Simulation summary

HSE run on tetragonal BaCu2O2 (space group I41/amd), +2% uniaxial deformation along [001] finished: calculated E_gap = 2.89 eV
HSE run on Ti2V4MoWSi4 (space group Cm) finished: calculated E_gap = 0.00 eV